Calculated properties

According to DFT (r2SCAN), monoclinic GaAu6Mn (C2/m, no. 12) has a 3d orbital population per Mn atom (occupied states) of 5.4, a Mn 3d-band center vs. EF (occupied states) of -3.63 eV, a 5d orbital population per Au atom (occupied states) of 9.7, an Au 5d-band center vs. EF (occupied states) of -4.75 eV, a 4s orbital population per Ga atom (occupied states) of 1.5 and a Ga 4s-band center vs. EF (occupied states) of -6.57 eV. According to DFT (r2SCAN), YbMn6Ge6 (Amm2) has a 5d orbital population per Yb atom (occupied states) of 2.3, an Yb 5d-band center vs. EF (occupied states) of -4.41 eV, a 4f orbital population per Yb atom (occupied states) of 13.7, an Yb 4f-band center vs. EF (occupied states) of -0.36 eV, a 3d orbital population per Mn atom (occupied states) of 5.7 and a Mn 3d-band center vs. EF (occupied states) of -2.75 eV. At the DFT (r2SCAN) level, Mg2Pt4AlSi3 (P-4m2) shows a 5d orbital population per Pt atom (occupied states) of 9.0, a Pt 5d-band center vs. EF (occupied states) of -4.74 eV, a 3p orbital population per Al atom (occupied states) of 2.3, an Al 3p-band center vs. EF (occupied states) of -4.83 eV, a 3p orbital population per Si atom (occupied states) of 3.1 and a Si 3p-band center vs. EF (occupied states) of -4.62 eV. According to DFT (r2SCAN), orthorhombic SnGa3Ba4 (Pmm2, no. 25) has a 5p orbital population per Ba atom (occupied states) of 6.0, a Ba 5p-band center vs. EF (occupied states) of -14.12 eV, a 4s orbital population per Ga atom (occupied states) of 1.4, a Ga 4s-band center vs. EF (occupied states) of -5.71 eV, a 4p orbital population per Ga atom (occupied states) of 2.8 and a Ga 4p-band center vs. EF (occupied states) of -1.49 eV. According to DFT (r2SCAN), orthorhombic Cu2BaAs4 (Fddd, no. 70) has a 5p orbital population per Ba atom (occupied states) of 6.0, a Ba 5p-band center vs. EF (occupied states) of -14.03 eV, a 3d orbital population per Cu atom (occupied states) of 9.7, a Cu 3d-band center vs. EF (occupied states) of -3.23 eV, a 4s orbital population per As atom (occupied states) of 1.7 and an As 4s-band center vs. EF (occupied states) of -11.35 eV. At the r2SCAN+rVV10 level, cubic Sn2Sr6ON (Fm-3m, no. 225) shows a 2p orbital population per N atom (occupied states) of 4.9 and a N 2p-band center vs. EF (occupied states) of -1.00 eV. According to DFT (r2SCAN), cubic La21Mn8C12Bi7 (Fm-3m, no. 225) has a 5d orbital population per La atom (occupied states) of 2.0, a 4f orbital population per La atom (occupied states) of 0.2, a La 4f-band center vs. EF (occupied states) of -1.84 eV, a 3d orbital population per Mn atom (occupied states) of 5.6, a Mn 3d-band center vs. EF (occupied states) of -2.70 eV and a 2p orbital population per C atom (occupied states) of 3.3. At the DFT (r2SCAN) level, tetragonal AlInCu2S4 (I-4, no. 82) shows a 3d orbital population per Cu atom (occupied states) of 9.8, a centroid of the occupied Cu 3d PDOS (E_VBM = 0) of -1.55 eV, a 5s orbital population per In atom (occupied states) of 1.0, a centroid of the occupied In 5s PDOS (E_VBM = 0) of -7.22 eV, a 5p orbital population per In atom (occupied states) of 1.5 and a 3p orbital population per Al atom (occupied states) of 1.6. According to DFT (r2SCAN), tetragonal Fe2NbY (P4/mmm, no. 123) has a 4d orbital population per Y atom (occupied states) of 2.3, an Y 4d-band center vs. EF (occupied states) of -1.77 eV, a 4d orbital population per Nb atom (occupied states) of 4.5, a Nb 4d-band center vs. EF (occupied states) of -2.43 eV, a 3d orbital population per Fe atom (occupied states) of 6.7 and a Fe 3d-band center vs. EF (occupied states) of -2.61 eV. According to r2SCAN+U, tetragonal Ni4P3O12 (I-42d, no. 122) has a 3d orbital population per Ni atom (occupied states) of 8.2, a Ni 3d-band center vs. EF (occupied states) of -2.92 eV, a 3p orbital population per P atom (occupied states) of 1.0, a P 3p-band center vs. EF (occupied states) of -5.90 eV, a 2p orbital population per O atom (occupied states) of 5.1 and an O 2p-band center vs. EF (occupied states) of -3.70 eV. At the r2SCAN+U level, Fe5O7F3 (Pmn21) shows a 3d orbital population per Fe atom (occupied states) of 5.6, a centroid of the occupied Fe 3d PDOS (E_VBM = 0) of -5.69 eV, a 2p orbital population per O atom (occupied states) of 5.0, a centroid of the occupied O 2p PDOS (E_VBM = 0) of -2.76 eV, a 2p orbital population per F atom (occupied states) of 5.7 and a centroid of the occupied F 2p PDOS (E_VBM = 0) of -4.46 eV. According to DFT (r2SCAN), rhombohedral Ti4C3 (R-3m, no. 166) has a 3d orbital population per Ti atom (occupied states) of 2.8, a Ti 3d-band center vs. EF (occupied states) of -2.57 eV, a 2p orbital population per C atom (occupied states) of 3.4 and a C 2p-band center vs. EF (occupied states) of -3.25 eV. According to r2SCAN+U, trigonal NpGaCsBr6 (P312, no. 149) has a 5f orbital population per Np atom (occupied states) of 3.8, a centroid of the occupied Np 5f PDOS (E_VBM = 0) of -1.70 eV, a 4p orbital population per Br atom (occupied states) of 5.3 and a centroid of the occupied Br 4p PDOS (E_VBM = 0) of -2.03 eV. At the r2SCAN+rVV10 level, monoclinic C12H6Br2Cu2FeN8 (C2/c, no. 15) shows a 3d orbital population per Cu atom (occupied states) of 9.6, a centroid of the occupied Cu 3d PDOS (E_VBM = 0) of -1.72 eV, a 3d orbital population per Fe atom (occupied states) of 6.5, a centroid of the occupied Fe 3d PDOS (E_VBM = 0) of -1.44 eV, a 2p orbital population per C atom (occupied states) of 2.4 and a centroid of the occupied C 2p PDOS (E_VBM = 0) of -5.70 eV. According to DFT (r2SCAN), hexagonal Sn2CuLa6 (P-62m, no. 189) has a 5s orbital population per Sn atom (occupied states) of 1.3, a Sn 5s-band center vs. EF (occupied states) of -7.08 eV, a 5p orbital population per Sn atom (occupied states) of 2.9 and a Sn 5p-band center vs. EF (occupied states) of -1.76 eV. According to r2SCAN+U, orthorhombic Nb2CuLaO7Cl (Pbam, no. 55) has a 5d orbital population per La atom (occupied states) of 1.1, a centroid of the occupied La 5d PDOS (E_VBM = 0) of -2.95 eV, a 4f orbital population per La atom (occupied states) of 0.2, a centroid of the occupied La 4f PDOS (E_VBM = 0) of -1.90 eV, a 3d orbital population per Cu atom (occupied states) of 9.2 and a centroid of the occupied Cu 3d PDOS (E_VBM = 0) of -3.44 eV. At the r2SCAN+rVV10 level, Rb3NdBi2Se6 (C2/m) shows a 4p orbital population per Se atom (occupied states) of 4.8 and a centroid of the occupied Se 4p PDOS (E_VBM = 0) of -1.39 eV. According to r2SCAN+U, monoclinic MnSO4 (C2/c, no. 15) has a 3d orbital population per Mn atom (occupied states) of 5.1, a centroid of the occupied Mn 3d PDOS (E_VBM = 0) of -2.73 eV, a 3p orbital population per S atom (occupied states) of 1.2, a centroid of the occupied S 3p PDOS (E_VBM = 0) of -7.36 eV, a 2p orbital population per O atom (occupied states) of 4.9 and a centroid of the occupied O 2p PDOS (E_VBM = 0) of -4.13 eV. According to DFT (r2SCAN), tetragonal In5CrZr (P4/mmm, no. 123) has a 5p orbital population per In atom (occupied states) of 2.1 and an In 5p-band center vs. EF (occupied states) of -3.53 eV. At the DFT (r2SCAN) level, orthorhombic Al5Pt3Er (Pnma, no. 62) shows a 5d orbital population per Er atom (occupied states) of 2.0, an Er 5d-band center vs. EF (occupied states) of -2.81 eV, a 5d orbital population per Pt atom (occupied states) of 9.0, a Pt 5d-band center vs. EF (occupied states) of -4.40 eV, a 3p orbital population per Al atom (occupied states) of 2.2 and an Al 3p-band center vs. EF (occupied states) of -4.15 eV. At the DFT (r2SCAN) level, orthorhombic CoTa2P (Amm2, no. 38) shows a 5d orbital population per Ta atom (occupied states) of 4.1, a Ta 5d-band center vs. EF (occupied states) of -2.88 eV, a 3d orbital population per Co atom (occupied states) of 7.9, a Co 3d-band center vs. EF (occupied states) of -2.13 eV, a 3p orbital population per P atom (occupied states) of 3.6 and a P 3p-band center vs. EF (occupied states) of -5.57 eV. According to DFT (r2SCAN), CePd2Ge2 (I4/mmm) has a 4s orbital population per Ge atom (occupied states) of 1.3, a Ge 4s-band center vs. EF (occupied states) of -9.05 eV, a 4p orbital population per Ge atom (occupied states) of 2.8 and a Ge 4p-band center vs. EF (occupied states) of -3.18 eV. According to DFT (r2SCAN), orthorhombic Ag3S2 (Fdd2, no. 43) has a 4d orbital population per Ag atom (occupied states) of 9.7, an Ag 4d-band center vs. EF (occupied states) of -4.04 eV, a 3p orbital population per S atom (occupied states) of 4.8 and a S 3p-band center vs. EF (occupied states) of -3.39 eV. According to DFT (r2SCAN), monoclinic In5Zn2La5 (C2/m, no. 12) has a 5s orbital population per In atom (occupied states) of 1.2, an In 5s-band center vs. EF (occupied states) of -5.38 eV, a 5p orbital population per In atom (occupied states) of 2.3 and an In 5p-band center vs. EF (occupied states) of -1.67 eV. According to DFT (r2SCAN), monoclinic Co3V4Nb2C3 (C2/c, no. 15) has a 2p orbital population per C atom (occupied states) of 3.3 and a C 2p-band center vs. EF (occupied states) of -4.63 eV. At the r2SCAN+rVV10 level, orthorhombic Tl3ICl2 (Immm, no. 71) shows a 6s orbital population per Tl atom (occupied states) of 1.9, a centroid of the occupied Tl 6s PDOS (E_VBM = 0) of -4.13 eV, a 6p orbital population per Tl atom (occupied states) of 0.8, a 5p orbital population per I atom (occupied states) of 5.2, a centroid of the occupied I 5p PDOS (E_VBM = 0) of -1.83 eV and a 3p orbital population per Cl atom (occupied states) of 5.4. At the DFT (r2SCAN) level, tetragonal AuCu3Y2Ge4 (P-4m2, no. 115) shows a 4d orbital population per Y atom (occupied states) of 2.2, an Y 4d-band center vs. EF (occupied states) of -2.79 eV, a 3d orbital population per Cu atom (occupied states) of 9.7, a Cu 3d-band center vs. EF (occupied states) of -3.69 eV, a 5d orbital population per Au atom (occupied states) of 9.6 and an Au 5d-band center vs. EF (occupied states) of -5.60 eV. At the r2SCAN+rVV10 level, monoclinic U2Tl3NaS6 (C2/m, no. 12) shows a 6s orbital population per Tl atom (occupied states) of 1.9, a Tl 6s-band center vs. EF (occupied states) of -5.25 eV, a 6p orbital population per Tl atom (occupied states) of 0.9, a 6d orbital population per U atom (occupied states) of 2.4, a 5f orbital population per U atom (occupied states) of 2.9 and a U 5f-band center vs. EF (occupied states) of -1.30 eV. According to DFT (r2SCAN), hexagonal In3RhY8 (P63mc, no. 186) has a 5p orbital population per In atom (occupied states) of 2.6 and an In 5p-band center vs. EF (occupied states) of -1.78 eV. According to DFT (r2SCAN), hexagonal PbRbIO6 (P6322, no. 182) has a 4p orbital population per Rb atom (occupied states) of 6.0, a centroid of the occupied Rb 4p PDOS (E_VBM = 0) of -7.82 eV, a 6s orbital population per Pb atom (occupied states) of 1.0, a centroid of the occupied Pb 6s PDOS (E_VBM = 0) of -6.85 eV, a 6p orbital population per Pb atom (occupied states) of 0.9 and a centroid of the occupied Pb 6p PDOS (E_VBM = 0) of -3.44 eV. At the DFT (r2SCAN) level, monoclinic Ir5RuZr6 (P2/m, no. 10) shows a 4d orbital population per Zr atom (occupied states) of 3.0, a Zr 4d-band center vs. EF (occupied states) of -3.21 eV, a 4d orbital population per Ru atom (occupied states) of 7.4, a Ru 4d-band center vs. EF (occupied states) of -2.62 eV, a 5d orbital population per Ir atom (occupied states) of 8.0 and an Ir 5d-band center vs. EF (occupied states) of -3.43 eV. According to r2SCAN+rVV10, triclinic C10H12ClNO2 (P-1, no. 2) has a 2p orbital population per C atom (occupied states) of 2.7, a centroid of the occupied C 2p PDOS (E_VBM = 0) of -5.75 eV, a 1s orbital population per H atom (occupied states) of 0.7, a centroid of the occupied H 1s PDOS (E_VBM = 0) of -6.30 eV, a 2p orbital population per O atom (occupied states) of 4.5 and a centroid of the occupied O 2p PDOS (E_VBM = 0) of -5.12 eV.